Calculated properties

formula & space group & theory & mean Bader effective charge Q$_{B}$ of Ti [e] & mean Bader effective charge Q$_{B}$ of Ir [e] & mean Bader effective charge Q$_{B}$ of Zn [e] \\
\hline
Ti$_{2}$IrZn$_{2}$ & Cmmm & DFT-r2SCAN & 1.31 & -1.76 & -0.43 \\